Computed values

vdW-DF2 predicts that TaMo4Ni (space group P3m1, trigonal) has a density of states within about 0.2 eV of the Fermi level of 1.136 states/eV per atom.

DFT (r2SCAN) gives Ti4Mn3Fe (space group I4/mmm, tetragonal) (uniaxial strain ∥ [001]: +0.8%) a volume of 13 Å³ per atom.

r²SCAN+SOC gives MoMnAs (space group P-43m, cubic) (uniaxial strain ∥ [110]: +0.75%) a density of states within about 0.4 eV of the Fermi level of 0.400 states/eV per atom.

rev-vdW-DF2 gives Se2Te (space group C2) (remark: doubtful: the gap is so narrow that the bands may be inverted) a hole mass (harmonic mean over directions) of 0.123 m_e.

HSE12 predicts that NiAgSn2 (space group P2_1/m, monoclinic) (uniaxial strain ∥ [010]: -4.5%) has a density of states within about 0.2 eV of the Fermi level of 0.255 states/eV per atom.

SevenNet-0 (machine-learned potential) predicts that Pb2MgZnSe4 (space group Pmmm, orthorhombic) has an energy of formation of -0.6 eV per atom.

hybrid DFT (HSE06) predicts that GeHf4C4Sn (space group I-4, tetragonal) (lattice fixed to that of GeTa4C4Sn) has a computed smallest direct gap of 1.060 eV.

HISS predicts that Sr2Ca2Ga3GeN4 (space group Pm, monoclinic) has a volume of 17 Å³ per atom.

hybrid DFT (HSE06) predicts that Rb2TlCl5 (space group I4mm, tetragonal) has a volume of 36 Å³ per atom.

rMS-RPBEl gives Sc3RhCo2 (space group I4/mmm, tetragonal) (I4/mmm-type order, 56% pairs of dissimilar atoms) a net moment of 0.1 μB per atom.

DSH gives lithium aluminum selenide (space group Aem2, orthorhombic) a median energy of the optical transitions of 7.799 eV.

vdW-DF2 predicts that MgCd2Zn2O5 (space group I-4m2, tetragonal) has a hole mass (harmonic mean over directions) of 0.449 m_e.

HSE06+BSE gives In2HfCl6 (space group P-3m1, trigonal) a binding energy of the lowest direct exciton of 0.672 eV, an energy of the lowest bright exciton of 3.543 eV and a refractive index at 589 nm with excitons of 2.309.

DFT-PBEsol predicts that LiGaSnSe4 (space group Aem2, orthorhombic) has a computed band gap of 0.7 eV.

DFT (r2SCAN) gives In3Al2As5 (space group R3m, rhombohedral) (lattice fixed to that of In3Al2Sb5) a mean distance to the nearest neighbour of 2.714 Å and a mean distance from the As site to its 4 nearest neighbours of 2.775 Å.

TM gives VMo5Sn2 (space group P-4m2, tetragonal) a volume of 16 Å³ per atom.

DFT (r2SCAN) gives Fe6In2SnSb (space group P-6m2, hexagonal) (spins antiparallel between neighbouring (11-20) planes) a volume of 17 Å³ per atom.

PET-OMat-S (machine-learned potential) predicts that CaZnBiSb (space group I4/mmm, tetragonal) has a shear modulus (Hill average) of 16.74 GPa, a Young's modulus (Hill average) of 44.26 GPa, an elastic constant C11 of 69.19 GPa, an elastic constant C12 of 37.93 GPa, an elastic constant C13 of 30.71 GPa and an elastic constant C33 of 46.55 GPa.

PET-OMat-S (machine-learned potential) predicts that BaMgAu2Zn (space group F222, orthorhombic) (F222 configuration) has a transverse speed of sound in a polycrystal of 1.290 km/s and an elastic Debye temperature of 148.4 K.

M06-SX gives C14H22CuN4 (space group P-1, triclinic) a largest spin moment on one atom of 0.690 μB.

EAM (force field) gives Cu3Pb (space group Pmmn, orthorhombic) a volume of 16 Å³ per atom.

hybrid DFT (HSE06) predicts that InPSTe2 (space group Imm2) (at 1 GPa) has a computed band gap of 0.0 eV.

DFT-PBEsol gives CoPtSi2 (space group P2_1, monoclinic) a volume of 12 Å³ per atom.

DFT-PBEsol predicts that ScAlN2 (space group Pca2_1, orthorhombic) has a volume of 12 Å³ per atom.